Simulation summary

| Formula | Case | Method | Remark | d(H–Pt) at the defect (64-atom host supercell, 1 k-point) [angstrom] | Total spin magnetic moment [μ_B] |
|---|---|---|---|---|---|
| diamond cubic silicon | H_i-Pt_Si pair, charge -1, C1 but nearly Cs symmetry | DFT (r2SCAN) | the ground state's spin is unsure | 1.612 | 0 |